DFT results

formula & symmetry & system & theory & remark & result \\
\hline
bare Mo(110) & - & tetrakis(dimethylamido)hafnium adsorbed on a full inhibitor layer of butanethiol (bound by BuSH → C4H9S* + ½ H2; 5.9 per nm²), less one molecule per cell,, 1.54 nm² cell & rev-vdW-DF2//r2SCAN+rVV10 & not checked against measurements & adsorption energy of the intact molecule, negative when bound -0.51 eV \\
a-InGaZnO (In:Ga:Zn = 3:1:2) & - & In atom (bonded to 6 O; 3.98 Å from the defect) at an O vacancy (charge 0; the missing O was bonded to 1 In, 1 Ga and 2 Zn; nearest metals Ga at 1.7 Å, Zn at 1.8 Å, Zn at 1.9 Å, In at 2.6 Å and Ga at 3.3 Å) & r2SCAN & such values missed their lab check, which had only other elements; a learned potential made the glass & ¹¹⁵In NQCC (C_Q) 281 MHz; quadrupolar asymmetry parameter η$_{Q}$ 0.81 \\
gas-phase reaction BH2N(C(CH3)(NCH(CH3)2))(CH(CH3)2) → BH2N(C(CH3)(NCHCH3))(CH(CH3)2) + CH3 & - & - & a collision-limit estimate on r2SCAN-D4//PBE0-D3(BJ) with Lindemann falloff & not checked against measurements & log10(k$_{max}$ / s⁻¹) at 300 °C in 100 Pa N$_{2}$, with k$_{max}$ an upper bound on the rate constant -6.6 \\
splitting of surface-bound SiH$_{3}$ into surface-bound SiH$_{2}$ and one hydrogen adatom on the nickel/silicon-terminated (010) face of NiSi (b the shortest axis, c the longest) & - & - & rev-vdW-DF2 & - & TS Si···H distance (bond cleavage) 2.10 angstrom; transition-state imaginary-mode wavenumber with immobile slab atoms, sign dropped 255 1/cm; net adsorbate charge at the transition state from Bader analysis -0.23 e; zero-point energy contribution to the forward activation barrier -0.07 eV \\
P-for-Si substitution at the Σ11 (113)[1-10] symmetric tilt grain boundary in cubic fluorite-type NiSi$_{2}$ & - & one solute per 0.72 nm² of boundary area & r2SCAN & not checked against measurements & segregation energy at the most stable site, relative to a substitutional site in bulk NiSi$_{2}$ (negative = favorable segregation) -0.69 eV \\
cleavage of the RuF–O bond in gas-phase RuOF & - & - & B2GP-PLYP-D3(BJ)//ωB97X-D3(BJ) & not checked against measurements; a ground state's spin is unsure; spin-contaminated & dissociation energy at 0 K 5.35 eV \\
Cl_i in amorphous InGaZnO$_{4}$ & - & site where it sits as a chloride ion in charge state -1, Cl bonded to In at 2.64 Å and Zn at 2.64 Å, E$_{F}$ at the CBM, relative to ½Cl$_{2}$ & DD-PBE0 & a learned potential made the glass; not checked against measurements; one site in one model & E$_{f}$ (q = -1) -1.95 eV \\
monoclinic hafnia & P2$_{1}$/c, No. 14 & Ti incorporated on the Hf sublattice adjacent to an O-site vacancy, charge -2, spin 1, on the O site with 4 Hf at a mean 2.20 Å, about C1 symmetry, nucleus: Hf with 6 O at 2.05 to 2.26 Å, 3.25 Å from the atom with the most spin & r2SCAN on HSE06 geometries & hardly checked against measurements for such a metal; the isotropic part lacks core polarization & A$_{iso}$(¹⁷⁷Hf) -10.4 MHz; dipolar ¹⁷⁷Hf hyperfine coupling constant T (A∥ = a$_{iso}$ + 2T) 0.99 MHz \\
O(ads) on Rh(111) precovered with acac (C5H7O2) at 1.3 ligands/nm² & - & 1.57 nm² cell, acac: acetylacetonate & RPBE//rev-vdW-DF2 & the same calculation in rev-vdW-DF2 missed its lab check on clean surfaces; the clean surface's cell may differ in width & shift in adsorption energy vs. the clean surface (positive if weaker) 0.03 eV \\
glassy In$_{2}$O$_{3}$ & - & O atom (bonded to 3 In; 3.71 Å from the defect) at interstitial H (charge -1; as a hydroxyl; nearest metals In at 2.6 Å, In at 2.7 Å, In at 3.0 Å, In at 3.2 Å and In at 3.2 Å) & r2SCAN & such values missed their lab check; a learned potential made the glass; it may ionize in a larger cell; metals trap two of the electrons, and in HSE06 such forms are almost never as stable as charge +1; includes a lasting rearrangement of the glass & ¹⁷O NMR quadrupolar coupling parameter C_Q 4.59 MHz; quadrupolar asymmetry parameter η$_{Q}$ 0.69 \\
a-InGaZnO (In:Ga:Zn = 1:3:6) & - & In atom (neighbours O at 2.03, 2.06, 2.09 and 2.14 Å; nearest metal Zn at 3.19 Å; 5.13 Å from the defect) at an O vacancy (charge +1; the missing O was bonded to 4 Zn; nearest metals Zn at 1.9 Å, Zn at 2.0 Å, Zn at 2.3 Å, Zn at 2.5 Å and Zn at 2.6 Å) & LAK on r2SCAN geometries & a learned potential made the glass; it may ionize in a larger cell; this form is never the stable one in HSE06 & local s spin magnetization inside the PAW sphere 0.005 electrons; α minus β p-electron population in the atom's PAW sphere 0.001 electrons; d component of the site-projected spin magnetisation (PAW sphere) 0.000 electrons \\
a-InGaZnO (In:Ga:Zn = 5:1:6) & - & O atom (bonded to 1 Ga and 3 Zn; 3.57 Å from the defect) at an O vacancy holding one H (charge -1; as H on metal; the missing O was bonded to 1 In and 3 Zn; nearest metals Zn at 1.6 Å, Zn at 1.8 Å, In at 2.0 Å, Zn at 2.2 Å and Zn at 3.1 Å) & r2SCAN & not checked against measurements; a learned potential made the glass; it may ionize in a larger cell; metals trap two of the electrons, and in HSE06 such forms are almost never as stable as charge +1; without the cell's charged background, about 0.2 eV higher per unit of positive charge; with the core hole its sign may differ & initial-state O 1s core-level shift (CLS) from the mean O binding energy in the defect-free film 0.43 eV; initial-state ΔBE(O 1s) vs. the same atom without the defect -0.36 eV \\
amorphous Ga2O3 & - & Ga atom (bonded to 4 O; 3.43 Å from the defect) at interstitial H (charge +1; as a hydroxyl; nearest metals Ga at 2.5 Å, Ga at 2.6 Å, Ga at 2.9 Å, Ga at 3.0 Å and Ga at 3.3 Å) & r2SCAN & such values missed their lab check; a learned potential made the glass & C_Q(⁷¹Ga) -12.5 MHz; quadrupolar asymmetry parameter η$_{Q}$ 0.79 \\
perovskite BaTiO3 with 4 Hf for Ti in 8 formula units & - & one quasi-random cell, stress-free, space group Cc, pseudocubic axes a ≤ b ≤ c & PBEsol & not checked against measurements & a 4.079 angstrom; lattice parameter b 4.082 angstrom; unit-cell dimension c 4.082 angstrom; cell volume divided by the number of formula units 67.94 Å^3; average M–X–M angle between connected octahedra 175.6 degrees; maximum absolute deviation of the lattice angles α, β, γ from 90° 0.1 degrees \\
isolated neutral C–Sc atom pair & - & zero of energy at infinitely separated atoms, lowest electronic state obtained & scalar-relativistic MP2 & not checked against measurements & interaction energy at a separation of 0.35 Å 828.6 eV; interaction energy at a separation of 0.4 Å 597.6 eV; interaction energy at a separation of 0.45 Å 446.0 eV; interaction energy at a separation of 0.5 Å 339.8 eV; interaction energy at a separation of 0.6 Å 197.2 eV; interaction energy at a separation of 0.7 Å 110.8 eV \\
layered hexagonal (held flat) AlN with La on 8.33% of the cation sites & - & clamped to the wurtzite phase's (0001) plane at +1% biaxial strain, one quasi-random Al44La4N48 cell & r2SCAN+rVV10 & - & V/N$_{cation}$ 20.73 Å^3; lattice constant ratio (c/a) 1.446; (σ$_{xx}$ + σ$_{yy}$)/2 with z along the plane normal, tensile positive -19.9 GPa \\
NiAl & Pm-3m & Ti on Ni's site at the antiphase boundary on (110), with a shift of 1/2[1-11], after sliding sideways from the ideal structure & RPBE on r2SCAN geometries & not checked against measurements; this method finds another magnetic state & ΔE$_{seg}$ (site adjacent to the fault plane, nearest position, negative = segregation favored) -0.502 eV \\
clean W(110) & - & Cl atom (bonded to 3 W of the surface; one of 3 alike) of reacted MoCl5 (split into Cl2Mo (on W) and 3 × Cl (on W)), 0.88 nm⁻² coverage & r2SCAN+rVV10 & other products may be lower & minimum Cl–W bond distance to the substrate 2.48 angstrom; Cl-W bond length to surface (max) 2.61 angstrom; height relative to the topmost heavy atom of the surface before adsorption 1.9 angstrom \\
NH$_{3}$ adsorbed on a bare TiC(100) slab & - & intact molecule, surface coverage 0.82 nm^-2 & r2SCAN+rVV10 & - & min. d(N–Ti), adsorbate N to surface Ti 2.29 angstrom; largest Δd(N-H) on adsorption 0.001 angstrom \\
a-InGaZnO (In:Ga:Zn = 4:2:3) & - & O atom (bonded to 3 In and 1 Ga; 3.85 Å from the defect) at an O vacancy holding two H (charge +2; as one H on metal and a hydroxyl; the missing O was bonded to 2 In and 2 Ga; nearest metals Ga at 1.8 Å, Ga at 2.2 Å, In at 2.4 Å, In at 2.5 Å and Zn at 3.5 Å) & HSE06 on r2SCAN geometries & such values missed their lab check; a learned potential made the glass & ¹⁷O NMR quadrupolar coupling parameter C_Q 1.33 MHz \\
amorphous Ga-Zn oxide (Ga:Zn = 1:1) & - & Ga atom (bonded to 5 O at 1.87 to 2.00 Å), defect-free, quenched sample 2 & LAK on r2SCAN geometries & such values missed their lab check; a learned potential made the glass & C_Q(⁷¹Ga) 18.7 MHz \\
interstitial H in amorphous In-Ga-Zn oxide (In:Ga:Zn = 1:4:1) & - & charge -1, as a hydroxyl whose O is bonded to Ga at 1.87 Å, In at 2.30 Å, with the next O 1.79 Å from H & r2SCAN & a learned potential made the glass; this method's wavenumbers just missed their lab check & harmonic O–H stretch wavenumber 3398 1/cm; bond length d(O-H) 0.980 angstrom; net Bader charge of H 0.60 e \\
rhodium aluminide (RhAl) & Pm-3m, No. 221 & V_RhV_Al & RPBE + transition-state theory with r2SCAN vibrations & the same calculation in r2SCAN missed its lab check on diffusion in compounds & log10 of the defect diffusion coefficient in cm²/s at 300 °C -17.6 \\
wurtzite gallium(III) nitride & - & W in an interstitial position, spin state with total moment 1 μB for defect charge +3 and 2 μB for defect charge +2, metastable form of the defect at charge +2 & r2SCAN & from an extrapolated curve; such barriers missed their lab check, and real ones can be far lower & classical barrier for electron capture at charge state +3 (configuration-coordinate diagram) 0.05 eV; Marcus barrier for electron capture in charge state +3 0.02 eV; height of the crossing point above the initial-state minimum in the configuration coordinate diagram, hole capture at q = +2 0.31 eV; Marcus-theory energy barrier to hole capture, initial charge +2 0.41 eV \\
the reaction CH3C(C)C(CH)CH3* → CH3C(C)CCH3* + CH* on Ru(0001) & - & - & optB88-vdW//rev-vdW-DF2 & not checked against measurements & reaction energy for separately adsorbed reactants and products 0.05 eV \\
Si$_{0.5}$Ge$_{0.5}$(100)-(2×1), with one Cl on each dimer atom & - & etch step (*Ge)(*GeCl)(*Si)SiCl → the surface without it + SiCl2(g) (SiCl2 leaving, with its neighbour's Cl), surface unit cell of 1.22 nm² & HSE06-D3(BJ)//r2SCAN+rVV10 & r2SCAN+rVV10 missed its lab check on barriers; a lower path may exist; for the first to leave a perfect terrace; one random arrangement of the alloy; the products lie above the transition state; the saddle covers only part of the step & forward activation energy 3.32 eV \\
the reaction Al(CH3)2Cl* → Al(CH3)2* + Cl* on Ni(111) & - & - & rev-vdW-DF2 & this method missed its lab check; the path may not begin at the reactant's pose; it probably has a faster way to split & E$_{TS}$ relative to the gas-phase reactant -1.51 eV \\
gaseous TiClBr3 & - & name: tribromochlorotitanium & ωB97M-V//ωB97X-D3(BJ) & not checked against measurements & ionization energy (adiabatic) 10.38 eV \\
gaseous B(SH)2⁺ & - & singlet, cation of: bis(sulfanyl)boron & ωB97X-D3(BJ) & - & ZPE 0.606 eV; lowest harmonic vibrational frequency 274 1/cm; highest ν$_{harm}$ 2666 1/cm \\
otherwise bare Si(001)-2×1 & - & band of the bend of SiH bonded to three Si (4 modes per cell) at the reacting site before the step H* + H* → H2(g) (at the two atoms of one dimer (Si-H and Si-H)), 2.4 nm² supercell & r2SCAN+rVV10 & not checked against measurements; this method's intensities are noisy on Si and Ge, and weak ones by twofold or more & integrated IR absorption intensity per cell, polarised along the surface normal 0.7 km/mol \\
gaseous SiCl2(OSiMe3) & - & name: dichloro(trimethylsiloxo)silicon & PBE0-D3(BJ)//ωB97X-D3(BJ) & not checked against measurements & vertical IE 8.65 eV; ionization energy (adiabatic) 7.03 eV; EA_vert 1.31 eV; adiabatic EA 2.39 eV; vertical detachment energy (VDE) of the anion 3.40 eV \\
gas-phase ion-pair formation e⁻ + Htriaz → triaz⁺ + H⁻ + e⁻ & - & parent molecule: 1,3-diisopropyltriazene, triaz: the neutral radical of the 1,3-diisopropyltriazenido ligand & PBE0-D3(BJ)//ωB97X-D3(BJ) & not checked against measurements & thermodynamic threshold (T = 0 K) 9.61 eV \\